Compound & System & Theory & Remark & Result \\
\hline
aqueous cleavage of the Si-Si bond of SiH2(OH)-SiH2CH3 (a cluster model of carbon-doped silicon) by water & 3 further explicit waters, in pure water, direct path with no adduct & ωB97M-V/SMD//B3LYP-D4 & this method missed its lab check & free energy of activation ΔG$_{act}$ (25 °C, max. rise from reactants or any prior minimum) 130.1 kJ mol⁻¹; base-10 logarithm of the per-bond Eyring rate (s⁻¹) in neat water at 25 °C -10.0 \\
aqueous-phase water attack that cleaves the Si-C bond of a low-k carbon-doped oxide model (the Si(OH)F$_2$-CH$_3$ cluster) & 3 further explicit waters, in pure water, an alternative to the lowest path found, associative path & ωB97M-V/SMD//B3LYP-D4 & this method missed its lab check & free energy of activation ΔG$_{act}$ (25 °C, max. rise from reactants or any prior minimum) 166.1 kJ mol⁻¹ \\
aqueous cleavage of the Hf-O bond of Hf(OH)3-OY(OH)2(H2O) (a cluster model of doped or mixed HfO2) by HF with H3O⁺ & 3 further explicit waters, etchant at 1 mol/L, its parts already together, a path on which the metal first binds the new group & ωB97M-V/SMD//B3LYP-D4 & this method missed its lab check; the metal has fewer neighbors than in many solids, so may react far more easily than its film; the metal may hold too few waters; ωB97M-V's barriers on metals are below measured ones; forms with a further bridge, which can be much lower, were left out & free energy of activation ΔG$_{act}$ (25 °C, max. rise from reactants or any prior minimum) 49.4 kJ mol⁻¹; lg(k/s⁻¹) per bond from Eyring theory at 25 °C and c(preassociated etchant) = 1 mol/L 4.1 \\
the aqueous cleavage of the Si-H bond of Si(GeH3)3-H (a cluster model of SiGe) by OH⁻ & 3 further explicit waters, etchant at 1 mol/L, associative path & r2SCAN-D4/SMD//B3LYP-D4 & this method missed its lab check & free energy of activation ΔG$_{act}$ (25 °C, max. rise from reactants or any prior minimum) 75.0 kJ mol⁻¹; log10 of the Eyring rate constant per bond (s⁻¹) at 25 °C and 1 M etchant -0.3 \\
Ge-H bond scission by HF in Ge(GeH$_3$)(OH)$_2$-H (a Ge model cluster) in water & 3 further explicit waters, etchant at 1 mol/L, associative path & LC-ωPBE-D3(BJ)/SMD//B3LYP-D4 & this method missed its lab check; ωB97M-V's barriers for Ge and SiGe are far above those from measured etch rates & free energy of activation ΔG$_{act}$ (25 °C, max. rise from reactants or any prior minimum) 124.9 kJ mol⁻¹; log10 of the Eyring rate constant per bond (s⁻¹) at 25 °C and 1 M etchant -9.1 \\
the aqueous oxidation of the Ge-Ge bond of GeH2F-GeH3 (a cluster model of germanium) by HO2⁻ & 3 further explicit waters, etchant at 1 mol/L, multistep oxidation & PBE0-D3(BJ)/SMD//B3LYP-D4 & this method missed its lab check; ωB97M-V's barriers for Ge and SiGe are far above those from measured etch rates & free energy of activation ΔG$_{act}$ (25 °C, max. rise from reactants or any prior minimum) 72.2 kJ mol⁻¹; log10 of the Eyring rate constant per bond (s⁻¹) at 25 °C and 1 M etchant 0.1 \\
aqueous cleavage of the Si-O bond of SiF3-OAs(OH)2 (a cluster model of arsenic-doped oxide) by HF with H3O⁺ & 3 further explicit waters, etchant at 1 mol/L, its parts already together, associative path & LC-ωPBE-D3(BJ)/SMD//B3LYP-D4 & this method missed its lab check & free energy of activation ΔG$_{act}$ (25 °C, max. rise from reactants or any prior minimum) 36.6 kJ mol⁻¹; lg(k/s⁻¹) per bond from Eyring theory at 25 °C and c(preassociated etchant) = 1 mol/L 6.4 \\
Si–Si bond oxidation in Si(SiH$_3$)(OH)$_2$-SiH$_3$ (Si cluster model) by aqueous HO$_2$⁻ & 3 further explicit waters, etchant at 1 mol/L, multistep oxidation & DLPNO-CCSD(T)/CBS//B3LYP-D4 plus ωB97M-V/SMD solvation & this method missed its lab check & free energy of activation ΔG$_{act}$ (25 °C, max. rise from reactants or any prior minimum) 32.6 kJ mol⁻¹; log10 of the Eyring rate constant per bond (s⁻¹) at 25 °C and 1 M etchant 7.1 \\
the aqueous cleavage of the Si-Si bond of Si(SiH3)F2-SiH3 (a cluster model of silicon) by HF2⁻ with NH4⁺ & 3 further explicit waters, etchant at 1 mol/L, its parts already together, associative path & ωB97M-V/C-PCM//B3LYP-D4 & this method missed its lab check; rough, as its top isn't a saddle; B3LYP-D4 and ωB97M-V disagree, so the saddle may be misplaced & free energy of activation ΔG$_{act}$ (25 °C, max. rise from reactants or any prior minimum) 70.4 kJ mol⁻¹; lg(k/s⁻¹) per bond from Eyring theory at 25 °C and c(preassociated etchant) = 1 mol/L 0.5 \\
aqueous In(OH)$_2$(H$_2$O)-AsH$_2$ + HCl reaction (In–As cleavage, InAs cluster model) & 3 further explicit waters, etchant at 1 mol/L, its parts already together, a path on which the metal first binds the new group & r2SCAN-D4/SMD//B3LYP-D4 & this method missed its lab check; the metal has fewer neighbors than in many solids, so may react far more easily than its film; the metal may hold too few waters; ωB97M-V's barriers on metals are below measured ones & free energy of activation ΔG$_{act}$ (25 °C, max. rise from reactants or any prior minimum) 89.6 kJ mol⁻¹; lg(k/s⁻¹) per bond from Eyring theory at 25 °C and c(preassociated etchant) = 1 mol/L -2.9 \\
SiON wet-etch step in which HF and H$_3$O⁺ jointly cleave the Si-O bond of the model cluster Si(OSiH$_3$)$_2$(NH$_2$)-OSiH$_3$ in water & 3 further explicit waters, etchant at 1 mol/L, its parts already together, associative path & ωB97M-V/SMD//B3LYP-D4 & this method missed its lab check; probably overstates the barrier, as another protonated group would leave first & free energy of activation ΔG$_{act}$ (25 °C, max. rise from reactants or any prior minimum) 38.9 kJ mol⁻¹; lg(k/s⁻¹) per bond from Eyring theory at 25 °C and c(preassociated etchant) = 1 mol/L 6.0 \\
aqueous-phase Si–C scission by F⁻ in the Si(CH$_2$SiH$_3$)$_2$F-CH$_2$SiH$_3$ cluster model of SiC or SiCO & 3 further explicit waters, etchant at 1 mol/L, associative path & PBE0-D3(BJ)/SMD//B3LYP-D4 & this method missed its lab check & free energy of activation ΔG$_{act}$ (25 °C, max. rise from reactants or any prior minimum) 162.3 kJ mol⁻¹; log10 of the Eyring rate constant per bond (s⁻¹) at 25 °C and 1 M etchant -15.6 \\
hydrolysis of the Si–H bond of SiHF$_2$-H in water & 3 further explicit waters, in pure water, associative path & ωB97M-V/SMD//B3LYP-D4 & this method missed its lab check & free energy of activation ΔG$_{act}$ (25 °C, max. rise from reactants or any prior minimum) 66.2 kJ mol⁻¹; base-10 logarithm of the per-bond Eyring rate (s⁻¹) in neat water at 25 °C 1.2 \\
H$_2$O$_2$-mediated Sc–O bond scission in the Sc$_2$O$_3$ model cluster Sc(OH)$_2$(H$_2$O)-OSc(OH)$_2$(H$_2$O) in water without cleavage of the etchant's O–O bond & 3 further explicit waters, etchant at 1 mol/L, a path on which the metal first binds the new group & ωB97M-V/SMD//B3LYP-D4 & this method missed its lab check; the metal has fewer neighbors than in many solids, so may react far more easily than its film; the metal may hold too few waters; ωB97M-V's barriers on metals are below measured ones; forms with a further bridge, which can be much lower, were left out & free energy of activation ΔG$_{act}$ (25 °C, max. rise from reactants or any prior minimum) 48.9 kJ mol⁻¹; log10 of the Eyring rate constant per bond (s⁻¹) at 25 °C and 1 M etchant 4.2 \\